DFT results

Within DD-RSH-CAM, Ba2 O5 Sc2 (space group C2/m) (constrained to the Ba$_{2}$In$_{2}$O$_{5}$ lattice) is found to have a theoretical smallest direct gap of 6.705 eV.
Within HSE06+D3(BJ), ordered InSe$_{0.75}$S$_{0.25}$ (space group R3m) (at 0.5 GPa) is found to have a theoretical smallest direct gap of 1.259 eV.
Ge2 Sn1 V1 (space group Pmc2$_{1}$) was studied in HSE (remark: without LO-TO splitting), where its highest-frequency Γ mode without LO–TO splitting equals 316 cm-1.
wurtzite SiGe (space group P63mc) (at 2 GPa) was studied in Tersoff (force field), where its lowest optical phonon frequency at Γ (imaginary shown as negative) equals 126.2 cm-1.
Within PBEsol+DMFT, Co1 Pt1 Zn1 Zr1 (space group F-43m) is found to have a largest long-lived d-shell local moment in the paramagnetic state of 0.822 Bohr magnetons, a largest equal-time local magnetic moment of any d shell of 1.556 Bohr magnetons and a mass enhancement factor of 2.470.
LiTa3O8 (space group Cm) was studied in r2SCAN+D3(BJ)-ATM, where its average electronic part of the relative permittivity equals 4.075 and its polarization-averaged long-wavelength refractive index equals 2.019.
Cu1 Ni2 Y3 (space group P4/mmm) was studied in MACE-MPA-0 (machine-learned potential), where its lowest optical phonon frequency at Γ (imaginary shown as negative) equals 54.09 cm-1.
scheelite-type BaWO$_{4}$ (relaxed from I41/a) was studied in HSE, where its theoretical VBM–CBM gap equals 6.26 eV.
Hf2 In1 Mo1 (space group P4/mmm) was studied in GGA-PBEsol, where its incompressibility equals 134 GPa.
Within PBEsol+DMFT, LiNbO3-type ZnTiO3 (space group R3c) is found to have a largest long-lived d-shell local moment in the paramagnetic state of 0.034 Bohr magnetons and a largest equal-time local magnetic moment of any d shell of 1.167 Bohr magnetons.
Ba1 N3 Re1 (space group Cmcm) (constrained to the BaMnN$_{3}$ lattice) was studied in GGA-PBEsol, where its lowest optical phonon frequency at Γ (imaginary shown as negative) equals 90.30 cm-1.
Within SevenNet-0+D3(BJ) (machine-learned potential), K1 Na2 O4 Sb1 (space group I-42m) is found to have a ΔH$_{f}$ of -1.72 eV atom⁻¹.
NbVN2 (space group Pmm2) (1 + 1 superlattice) was studied in HSEsol, where its volume per atom equals 9.4 Å3/atom.
Within SevenNet-l3i5 (machine-learned potential), CoAl2Si (space group P63/mmc) (remark: doubtful: the cell is unstable against strain in DFT) is found to have an incompressibility of 142 GPa.
Within r²SCAN, weberite-type La$_{3}$TaO$_{7}$ (under uniaxial strain of +1% in the [100] direction) is found to have an energy difference ΔE with respect to the unstrained lattice of 0.842 meV/atom and a uniaxial tensile stress (negative in compression) of 1.804 GPa.
Within LC-ωPBE, Br2 Cs2 I4 In1 Sc1 (space group P-1) is found to have a theoretical smallest direct gap of 7.478 eV.